At the HSE06 hybrid DFT level, tetragonal cesium strontium chloride shows a unit-cell edge length a of 7.909 angstrom, a c lattice constant of 5.765 angstrom, a density of 3.010 g/cm³, a ⟨dNN⟩ of 3.018 angstrom and a separation of the closest pair of atoms of 2.873 angstrom.
At the r2SCAN meta-GGA level, the (010) surface of monoclinic CdPbOCl₂ in P2₁/c (thickness t = 18.1 Å) shows a calculated band gap of 3.79 eV.
According to PET-MAD-S 1.6 (machine-learned potential), cubic BeMg₃C₂ in Pn-3m (remark: doubtful: the cell and its end members may not have kept one structure) has a ΔE_mix vs. Fm-3m Mg₂C and Fm-3m Be₂C of 234.1 meV per atom.
At the HSE06 hybrid DFT level, the (010) surface of Ti3Ir in Immm (4.4 Å film) (remark: doubtful: it includes the strain energy of another functional's geometry) shows a specific surface energy of 2.19 J/m2.
At the PBEsol0 level, substitutional Ga on the In site (Ga_{In}) (next to 1 As and 3 Sb) in rhombohedral AlIn₃As₂Sb₂ in R3m (1 out of 12) shows a calculated widest gap in the density of states around EF of 0.623 eV and a calculated highest occupied to lowest unoccupied eigenvalue gap of 0.623 eV.
At the r2SCAN meta-GGA level, the (110) surface of tetragonal IrW in P4/mmm (thickness t = 9.7 Å) shows a specific surface energy of 3.71 J/m2.
According to HSE12s, Sc6PtSe2 in P-62m has a calculated band gap of 0.00 eV.
According to r2SCAN meta-GGA, substitutional Zn on the Mg site (Zn_{Mg}) in cubic Cu₅Mg in F-43m (1 out of 4) has a unit-cell edge length a of 6.759 angstrom, a mean dopant–neighbour distance over the 16 closest atoms of 2.808 angstrom and a change in cell volume per atom of -1.005 %.
At the DFT (PBEsol) level, MnAu5Ni6 in Pmm2 shows a mean atomic volume of 13.5 Å³/atom.
At the DFT-LDA level, a neutral Hf vacancy (next to 2 S and 4 Se) in a sheet of HfSSe (36-atom cell, from the pure elements) (remark: doubtful: it includes the strain energy of another functional's geometry) shows a defect formation energy of 6.90 eV.
At the HSEsol level, substitutional Ni on the Al site (Ni_{Al}) in monoclinic Al₂Sr₃As₄ in C2/c (1 out of 8) (remark: doubtful) shows a calculated widest gap in the density of states around EF of 0.436 eV.
According to DFT-LDA, substitutional Cd on the In site (Cd_{In}) (site 5 of 5) in monoclinic GaIn₇Te₈ in C2 (1 out of 14) (remark: doubtful: it includes the strain energy of another functional's geometry) has a substitutional energy of 0.03 eV.
At the SCAN+rVV10 level, the (100) surface of orthorhombic Rh₂Si in Pnma (thickness t = 10.7 Å) shows an electronic density of states near the Fermi level (within about 0.2 eV) of 0.727 states/eV per atom.
According to r2SCAN meta-GGA, trigonal InAu₂PdCo in P3m1 has a unit-cell edge length a of 4.304 angstrom and a c lattice constant of 5.682 angstrom.
At the r2SCAN+rVV10+SOC level, substitutional Zr on the Cd site (Zr_{Cd}) in rock-salt cadmium selenide (1 out of 27) shows a substitutional energy of -2.14 eV.
At the WC level, monoclinic Bi₂Li₂SrBaTe₆ in Pm (remark: doubtful: it includes the strain energy of another functional's geometry) shows an E_f of -0.94 eV per atom.
At the HSE06 hybrid DFT level, substitutional In on the Zn site (In_{Zn}) in tetragonal Zn₂Pd₉Hf in P4/mmm (1 out of 4) shows an electronic density of states near the Fermi level (within about 0.4 eV) of 0.535 states/eV per atom.
At the r2SCAN meta-GGA level, substitutional Al on the Zn site (Al_{Zn}) (next to 4 Ir and 4 Zn) in cubic Zn₂IrTa in F-43m (1 out of 16) shows a unit-cell edge length a of 6.189 angstrom, a mean dopant–neighbour distance over the 8 closest atoms of 2.668 angstrom and a change in cell volume per atom of 0.350 %.
At the PET-OMAD-S+D3(BJ) (machine-learned potential) level, substitutional In on the Cd site (In_{Cd}) in tetragonal CdCu₂O₄ in I4₁/a (1 out of 4) shows a substitutional energy of -1.96 eV.
According to HSE06 hybrid DFT, the (110) surface of tetragonal Al₅Fe₃ in P4/mmm (thickness t = 4.1 Å) (remark: doubtful: it includes the strain energy of another functional's geometry) has a specific surface energy of 0.95 J/m2.
According to r2SCAN+SOC, the (101) surface of tetragonal Hf₅N₄ in I4/m (thickness t = 11.5 Å) has an electronic density of states near the Fermi level (within about 0.2 eV) of 0.432 states/eV per atom.
At the r2SCAN meta-GGA level, the (10-10) surface of YRh4Ga2Al in R-3m (6.2 Å film) shows an E_vac − EF of 3.91 eV.
According to r2SCAN+SOC, the (110) surface of Zr2NbPd in P4/mmm (4.7 Å film) (remark: doubtful) has an electronic density of states near the Fermi level (within about 0.2 eV) of 1.221 states/eV per atom.
At the r2SCAN meta-GGA level, the (100) surface of tetragonal GaIn₄As₄Sb in I-4m2 (thickness t = 4.3 Å) shows an EA of 4.00 eV.